Computed values

Formula, Space group, Case, Theory, Result, experiment
vanadium nitride, P63/mmc, starting from the P63/mmc structure, RPBE, theoretical energy band gap 0.00 eV, "VN (NaCl type, Fm-3m): band gap 0 eV (a metal, no gap)"
BaSrZr2O6, P4/mmm, at a pressure of 8 GPa, PET-OMat-S (machine-learned potential), cell volume per atom 14.2 Å³ per atom, -